Calculated properties

RhAl (Pm-3m), K migration by the vacancy mechanism, on Rh's site, paired with a vacancy of Rh
functional: optB86b-vdW on r2SCAN geometries
remark: not checked against measurements; may not be converged with the cell's size
vacancy–solute binding energy, positive for attraction: 0.20 eV

AlTi2C (P63/mmc), vacancy-mediated Sc diffusion, substitutional on the Al site, paired with V_Al
functional: r²SCAN
remark: not checked against measurements; a structure wasn't relaxed in its final electronic state
vacancy–solute binding energy, positive for attraction: 0.00 eV

Al2Au (Fm-3m), vacancy-mediated Cr diffusion, substitutional on the Al site, paired with V_Al
functional: PBEsol on r2SCAN geometries
remark: not checked against measurements
vacancy–solute binding energy, positive for attraction: 0.13 eV

AlSc (Pm-3m), vacancy-mediated Mn diffusion, substitutional on the Sc site, paired with V_Sc
functional: r²SCAN
remark: not checked against measurements
vacancy–solute binding energy, positive for attraction: 0.14 eV

TaTiN2 (I41/amd), vacancy-mediated Cd diffusion, ordered compound, not a random alloy, X_N–V_N pair (X = migrating atom)
functional: PBEsol on r2SCAN geometries
remark: not checked against measurements
vacancy–solute binding energy, positive for attraction: 0.96 eV

RuSi (Pm-3m), vacancy-mediated Nb diffusion, substitutional on the Ru site, paired with V_Ru
functional: optB86b-vdW on r2SCAN geometries
remark: not checked against measurements; may not be converged with the cell's size
vacancy–solute binding energy, positive for attraction: -0.06 eV

Ni3Si (Pm-3m), Na migration by the vacancy mechanism, on Ni's site, paired with a vacancy of Ni
functional: optB86b-vdW on r2SCAN geometries
remark: not checked against measurements
vacancy–solute binding energy, positive for attraction: 0.49 eV

AlIr (Pm-3m), vacancy-mediated Re diffusion, substitutional on the Ir site, paired with V_Ir
functional: r²SCAN
remark: not checked against measurements; the ideal crystal is unstable in this method; may not be converged with the cell's size
vacancy–solute binding energy, positive for attraction: -0.24 eV

AlTa2C (P63/mmc), vacancy-mediated vanadium diffusion, substitutional on the Al site, paired with V_Al
functional: PBEsol on r2SCAN geometries
remark: not checked against measurements; a lower resting form in this method isn't counted
vacancy–solute binding energy, positive for attraction: -0.07 eV

NbC (Fm-3m), Be migration by the vacancy mechanism, on C's site, paired with a vacancy of C
functional: RPBE on r2SCAN geometries
remark: not checked against measurements; the ideal crystal is unstable in this method
vacancy–solute binding energy, positive for attraction: -0.13 eV

ZrB2 (P6/mmm), vacancy-mediated Y diffusion, substitutional on the Zr site, paired with V_Zr
functional: optB86b-vdW on r2SCAN geometries
remark: not checked against measurements; may not be converged with the cell's size
vacancy–solute binding energy, positive for attraction: -0.15 eV

NbN (P-6m2), vacancy-mediated K diffusion, substitutional on the Nb site, paired with V_Nb
functional: PBEsol on r2SCAN geometries
remark: not checked against measurements; a structure wasn't relaxed in its final electronic state
vacancy–solute binding energy, positive for attraction: 0.75 eV

Al3Ru2 (I4/mmm), vacancy-mediated Ir diffusion, substitutional on the Al site, paired with V_Al
functional: r²SCAN
remark: not checked against measurements; the host rearranges differently round the pair and the lone vacancy; in the lowest pair an atom of Ru has filled the Al vacancy and left its own site empty
vacancy–solute binding energy, positive for attraction: 0.80 eV

ZrSi2 (Cmcm), vacancy-mediated Ti diffusion, Zr-site substitution with a V_Zr partner, c < a < b setting
functional: RPBE on r2SCAN geometries
remark: not checked against measurements
vacancy–solute binding energy, positive for attraction: 0.13 eV

Ni2Si (Pnma), vacancy-mediated W diffusion, replacing nickel, paired with a nickel vacancy, b the shortest and c the longest axis
functional: RPBE on r2SCAN geometries
remark: not checked against measurements
vacancy–solute binding energy, positive for attraction: 0.14 eV

TaSi2 (P6222), vacancy-mediated Be diffusion, substitutional on the Si site, paired with V_Si
functional: PBEsol on r2SCAN geometries
remark: not checked against measurements
vacancy–solute binding energy, positive for attraction: -0.08 eV